Computed values

HISS run on Pd7SnP2 (Fmmm), (110) surface, 7.9 Å film finished: density of states within about 0.2 eV of the Fermi level = 0.295 states/eV per atom
DFT-r2SCAN run on Ca₄PtAu, (001) slab, thickness ≈ 11 Å, indices referred to the ordered cell, Eu substituted for the outermost Ca finished: density of states within about 0.2 eV of the Fermi level = 0.622 states/eV per atom, spin polarisation near the Fermi level = 7.24 %, largest spin moment on one atom = 6.960 μB